orthorhombic Sr2LaMg3Pd6Hg3 (space group F222, no. 22) by r²SCAN => formation energy -0.59 eV per atom
monoclinic lanthanum oxyorthosilicate (La2SiO5) (space group P21/c, no. 14) by r2SCAN+rVV10 => formation energy -3.65 eV per atom